| Crystal | Case | Theory | Remark | Hf 4f7/2 BE (vs. E_vac of the adsorbate-free surface, one-point calibration to experiment) [eV] |
|---|---|---|---|---|
| HfO2(001) (monoclinic, hydroxylated, bridging OH at 7.6 nm⁻²) | surface Hf atom (bonded to 6 O, and to O of the adsorbate; 1.0 Å below the adsorbate-free surface's top heavy atom) beside the adsorbed product of the step O-Hf(NMe2)3* + H2O → O-Hf(NMe2)2(OH)* + HNMe2 (earlier: Hf(NMe2)4 binds at O-H and loses NMe2 as HNMe2), adsorbed at an areal density of 0.95/nm² | HSE06 ΔSCF on r²SCAN+rVV10 geometries | its lab check passed, but had no case like this; its calibration, in a metal, may not carry over; the product may have lower forms; less sure for a transition metal in a compound | 21.32 |